Computed values

Compound & Symmetry & System & Functional & Density of electronic states g(E) within roughly 0.4 eV on either side of the Fermi level [states/eV per atom] \\
\hline
In3GaTe3S & P1 & - & r2SCAN & 0.371 \\
Nb5SiAs2 & C2/c & neutral As-on-Si antisite, 32-atom cell & SOGGA & 0.559 \\
lanthanum monogermanide & No. 62 & - & r2SCAN & 0.739 \\
tungsten digermanide & No. 139 & Ru-for-W substitution, 1 out of 9 & revTPSS & 0.286 \\